Calculated properties

SnBa₅S₆ [C2/m], (100) in-plane biaxial strain of -1.5% by GGA-PBEsol => energy difference ΔE with respect to the unstrained lattice 3.146 meV per atom, average of the two in-plane principal stresses (tension taken as positive) -1.067 GPa
ZrMoSi [Pnma], +1.5% biaxial strain in the (001) plane, other dimensions held by PET-OMat-S (machine-learned potential) => energy difference ΔE with respect to the unstrained lattice 9.263 meV per atom, average of the two in-plane principal stresses (tension taken as positive) 5.673 GPa
Al₂In₂NAs₃ [Amm2], applied [100]–[001] shear of +6.75% by r2SCAN-L => energy difference ΔE with respect to the unstrained lattice 12.01 meV per atom, shearing stress (τ) 2.618 GPa
C40 VSi₂, (112̄0) in-plane biaxial strain of +1% by CHGNet 0.3.0 (machine-learned potential) => energy difference ΔE with respect to the unstrained lattice 1.300 meV per atom, average of the two in-plane principal stresses (tension taken as positive) 1.788 GPa
indium beta-alumina (Al₁₁InO₁₇), (101̄0) in-plane biaxial strain of +1% by r2SCAN+rVV10 => energy difference ΔE with respect to the unstrained lattice 2.196 meV per atom, average of the two in-plane principal stresses (tension taken as positive) 3.262 GPa
Nb₃TaAsP₃ [Cm], (001) in-plane biaxial strain of -3% by PET-MAD-S 1.6 (machine-learned potential) => energy difference ΔE with respect to the unstrained lattice 28.23 meV per atom, average of the two in-plane principal stresses (tension taken as positive) -9.513 GPa
Cu₇Pt₅ [Cm], (001) in-plane biaxial strain of -3% by CHGNet 0.3.0 (machine-learned potential) => energy difference ΔE with respect to the unstrained lattice 9.892 meV per atom, average of the two in-plane principal stresses (tension taken as positive) -3.997 GPa
fcc Ar [Fm-3m], +1.6% biaxial strain in the (111) plane by r2SCAN+D3(BJ) => energy difference ΔE with respect to the unstrained lattice 0.403 meV per atom, average of the two in-plane principal stresses (tension taken as positive) 0.102 GPa
Pb2CdS3 [I4/mmm], +0.5% biaxial strain in the (110) plane by GGA-PBEsol => energy difference ΔE with respect to the unstrained lattice 0.425 meV per atom, average of the two in-plane principal stresses (tension taken as positive) 0.698 GPa
tetragonal WPbO₄, uniaxial strain ∥ [001]: -0.5% by SevenNet-l3i5 (machine-learned potential) => energy difference ΔE with respect to the unstrained lattice 0.072 meV per atom, uniaxial stress σ (positive in tension) -0.282 GPa
GaAlP2 [P3m1], -2% biaxial strain in the (0001) plane by PET-MAD-S 1.6 (machine-learned potential) => energy difference ΔE with respect to the unstrained lattice 10.06 meV per atom, average of the two in-plane principal stresses (tension taken as positive) -4.077 GPa
PdSiTe [Pca2₁], (100) in-plane biaxial strain of +2% by GGA-PBEsol => energy difference ΔE with respect to the unstrained lattice 10.22 meV per atom, average of the two in-plane principal stresses (tension taken as positive) 3.945 GPa